Calculated properties

compound; system; theory; remark; result
the reaction N2H4* → NH2NH* + H* on Mo(110) precovered with 10.7 F per nm²; 1.12 nm² cell; r²SCAN+rVV10//rev-vdW-DF2; "the same calculation in rev-vdW-DF2 missed its lab check on clean surfaces' barriers; the layer has a lower arrangement that the search missed; the layer rearranges into a higher form than its reference, and a lower one may exist; any barrier to entering the layer is left out"; ETS relative to the gas-phase reactant -1.26 eV
reaction Ru(acac)3* → Ru(CH3C(O)CHC(CH2)O)(acac)2* + H* on Ru(0001) precovered with 5.7 NH per nm²; 1.59 nm² cell, acac: acetylacetonate; rev-vdW-DF2; this method missed its lab check on clean surfaces' barriers; "ETS relative to the gas-phase reactant -1.96 eV; transition-state energy relative to that on the clean surface, both referenced to the gas phase 1.10 eV"
H loss from cyclo[CH2CH2CH2CH2CH2]* to the surface, giving cyclo[CH2CH2CH2CH2CH]* + H*, on Cu(111); -; RPBE//rev-vdW-DF2; -; ETS relative to the gas-phase reactant 2.05 eV
the reaction CpH* → (Cp)* + H* on Rh(111) precovered with 7.9 CO per nm²; 1.01 nm² cell; RPBE//rev-vdW-DF2; any barrier to entering the layer is left out; ETS relative to the gas-phase reactant 0.79 eV
Cl-elimination step SiCl3N(C(CH3)(NCH3))(CH3)(ad) → SiCl2N(C(CH3)(NCH3))(CH3)(ad) + Cl(ad) on the Ni/Si termination of NiSi(111); -; r²SCAN+rVV10//rev-vdW-DF2; the same calculation in rev-vdW-DF2 missed its lab check; ETS relative to the gas-phase reactant -0.59 eV
MoO2Cl2* → MoOCl2* + O* on Si-terminated tetragonal MoSi2(112) with 16.9 preadsorbed Si atoms/nm²; 1.24 nm² cell; optB88-vdW//rev-vdW-DF2; "the same calculation in rev-vdW-DF2 missed its lab check on clean surfaces' barriers; the layer has a lower arrangement that the search missed; the saddle has no imaginary mode on a rigid slab; the surface itself rearranges; counts from the reactant's rearranged layer; the top may be too high, as its layer is in a higher form than the reactant's; the saddle is mainly another motion than the bond's breaking; further bonds break past the saddle"; ETS relative to the gas-phase reactant -2.23 eV
the reaction Al(CH3)Cl2* → Al(CH3)Cl* + Cl* on Co(0001); -; rev-vdW-DF2; "this method missed its lab check; an earlier saddle may be higher; a reactant or product has no intact minimum; further bonds break past the saddle"; ETS relative to the gas-phase reactant -1.84 eV
reaction Ir(EtCp)(cod)* → Ir(cyclo[CCH2CH2CHCHCH2CH2CH])(EtCp)* + H* on Si-terminated IrSi(011) (axes b < a < c); cod: 1,5-cyclooctadiene; RPBE//rev-vdW-DF2; "the barrier may be too low, as DFT didn't follow the whole path; the barrier may be far too high, as the path may not begin at the reactant's lowest pose"; ETS relative to the gas-phase reactant 0.75 eV
loss of one H atom from adsorbed Si3H8 to the surface, forming SiH3SiH2SiH2* and H*, on Si-terminated NiSi2(111); -; RPBE//rev-vdW-DF2; -; ETS relative to the gas-phase reactant 1.16 eV
elementary step AlH2Cl* + * → AlH2* + Cl* on Ir(111); -; r²SCAN+rVV10//rev-vdW-DF2; "the same calculation in rev-vdW-DF2 missed its lab check; the barrier may be far too high, as the path may not begin at the reactant's lowest pose"; ETS relative to the gas-phase reactant -3.29 eV
reaction Ti(N(CH3)2)3(Cp)* → Ti(CH3NCH2)(N(CH3)2)2(Cp)* + H* on Al-terminated γ-TiAl(110); -; RPBE//rev-vdW-DF2; -; ETS relative to the gas-phase reactant 2.01 eV
reaction SiFI3(a) → SiI3(a) + F(a) on PtSi(011), Si termination, b < a < c axis convention; -; r²SCAN+rVV10//rev-vdW-DF2; "the same calculation in rev-vdW-DF2 missed its lab check; the path may rise further; only an estimate, as no saddle converged; further bonds break past the saddle"; ETS relative to the gas-phase reactant -0.55 eV
dissociation of SiI4* into SiI3* and I* on the Si-terminated TiSi(210) surface (lattice parameters b < c < a); -; optB88-vdW//rev-vdW-DF2; "the same calculation in rev-vdW-DF2 missed its lab check; it probably has a faster way to split"; ETS relative to the gas-phase reactant -2.90 eV
dissociation of Al(CH3CH(CH2)CH3)2(Me-amd)* into Al(CH3CH(CH2)CH3)(Me-amd)* and CH3CH(CH2)CH3* on Al/Co-terminated CoAl(110); Me-amd: N,N'-dimethylacetamidinate; optB88-vdW//rev-vdW-DF2; "the same calculation in rev-vdW-DF2 missed its lab check; the saddle has no imaginary mode on a rigid slab"; ETS relative to the gas-phase reactant -1.64 eV
reaction iPr-dad* → CH3CH(CH3)NCHCNCH(CH3)CH3* + H* on Co/Si-terminated CoSi(100); iPr-dad: 1,4-diisopropyl-1,4-diazabutadiene; r²SCAN+rVV10//rev-vdW-DF2; "the same calculation in rev-vdW-DF2 missed its lab check; the slab's lower magnetic state isn't used"; ETS relative to the gas-phase reactant -2.64 eV
dissociation of adsorbed SiFI3 into SiFI2* and I* on Si-terminated t-WSi2(112) (tetragonal); -; RPBE//rev-vdW-DF2; the saddle is mainly another motion than the bond's breaking; ETS relative to the gas-phase reactant 0.66 eV